According to r²SCAN+rVV10, Sc3AsTe3 in P21/m has a shortest Sc–As distance of 2.75 Å and a shortest Sc–Te distance of 2.78 Å.